{"compound": "Pb3S4Sn (010)", "space_group": "C2/m, no. 12", "system": "slab thickness = 8.3 Å", "method": "DFT-PBEsol", "electron affinity [eV]": 3.43}
{"compound": "SSeTlY (11-20)", "space_group": "P63mc, no. 186", "system": "slab thickness = 10.1 Å", "method": "HISS", "electron affinity [eV]": 2.15}
{"compound": "nickel tungstate (001)", "space_group": "P21/c, no. 14", "system": "slab thickness = 5.0 Å", "method": "DFT-PBEsol", "electron affinity [eV]": 5.71}
{"compound": "Ga4N3P", "system": "(11-20) film, about 8 Å thick (on the ordered crystal's own axes)", "method": "HSE12", "remark": "doubtful: this k-mesh is coarse for a metal", "electron affinity [eV]": 3.82}
{"compound": "Zn5S2SeTe2", "space_group": "Cm", "system": "(010) surface, 4.0 Å film", "method": "HSE12", "electron affinity [eV]": 2.67}
{"compound": "Bi2FeO6Sn (010)", "space_group": "P21/c, no. 14", "system": "slab thickness = 6.0 Å", "method": "DFT-PBEsol", "electron affinity [eV]": 3.84}
{"compound": "FIrS", "space_group": "P3m1, no. 156", "system": "ultrathin sheet, number of layers: 4", "method": "HSE06+D3(BJ)", "remark": "doubtful", "electron affinity [eV]": 3.62}
{"compound": "InI2", "space_group": "Pnna", "system": "(001) surface, 16.6 Å film", "method": "DFT-PBEsol", "electron affinity [eV]": 4.37}